DFT results

Pb7MgTi12O32 (space group Cm) by HSE06+D3 → volume 13.1 Å³ per atom
Zr4CoAg (space group P4/mcc) by r2SCAN meta-GGA → formation enthalpy -0.09 eV/atom
Ba5 O1 S4 (space group No. 79) by r²SCAN+rVV10 → volumetric mass density 4.53 g/cc, decomposition energy (negative if stable) 62 meV atom⁻¹, atomization energy per atom 5.09 eV/atom
Co1 Mn2 Ru1 (space group No. 216) by r2SCAN meta-GGA → net magnetic moment μ 0.66 μ_B/atom